Calculated properties

amorphous InGaZnO4 (cooled at 270 K/ps), In atom (bonded to 4 O; 3.87 Å from the defect) at an O vacancy holding one H (charge -1; as H on metal; the missing O was bonded to 2 In and 1 Ga; nearest metals Zn at 1.7 Å, In at 2.0 Å, In at 2.5 Å, Zn at 3.0 Å and Ga at 3.5 Å) by r²SCAN (remark: not checked against measurements; a learned potential made the glass; it may ionize in a larger cell; metals trap two of the electrons, and in HSE06 such forms are almost never as stable as charge +1; without the cell's charged background, about 0.2 eV higher per unit of positive charge; with the core hole its sign may differ) → initial-state chemical shift of the In 1s binding energy from its mean in the defect-free film 0.11 eV, initial-state ΔBE(In 1s) vs. the same atom without the defect -0.10 eV